crystal; case; method; remark; atomic s spin population ρs in the PAW sphere [electrons]; p-orbital spin population in the atom's PAW sphere [electrons]
InGaZnO4 (amorphous, low density, 4.75 g/cm³); "O atom (neighbours In at 2.09 Å (which has 4 O), In at 2.13 Å (4 O), Zn at 2.15 Å (4 O), Zn at 2.16 Å (4 O); 2.55 Å from the defect) at an O vacancy (charge +1; the missing O was bonded to 2 In and 1 Ga; nearest metals Ga at 1.7 Å, In at 2.0 Å, In at 2.3 Å, Ga at 3.3 Å and Zn at 3.8 Å)"; LAK on r2SCAN geometries; "a learned potential made the glass; this form is never the stable one in HSE06"; 0.005; 0.061